Computed values

a-InGaZnO4 model prepared by cooling at 3 K/ps, Ga atom (bonded to 5 O; to 4 O without the defect; 2.34 Å from the defect) at interstitial H (charge +1; as a hydroxyl; nearest metals Ga at 2.3 Å, Ga at 2.7 Å, In at 2.8 Å, Zn at 2.9 Å and In at 3.0 Å); r²SCAN (remark: such values missed their lab check; a learned potential made the glass; includes a lasting rearrangement of the glass); NQCC C_Q for Ga-71: -16.5 MHz; quadrupolar asymmetry: 0.57
amorphous Ga2O3 (a-Ga2O3), Ga atom (bonded to 5 O; 3.86 Å from the defect) at interstitial H (charge -1; as H on metal; nearest metals Ga at 1.5 Å, Ga at 3.0 Å, Ga at 3.1 Å, Ga at 3.1 Å and Ga at 3.2 Å); LAK on r2SCAN geometries (remark: such values missed their lab check; a learned potential made the glass; usually not the lowest form at this charge); NQCC C_Q for Ga-71: 14.7 MHz
a-InGaZnO (In:Ga:Zn = 1:3:2), Ga atom (bonded to 4 O at 1.82 to 1.85 Å), pristine, quenched model 5; LAK on r2SCAN geometries (remark: such values missed their lab check; a learned potential made the glass); NQCC C_Q for Ga-71: -6.7 MHz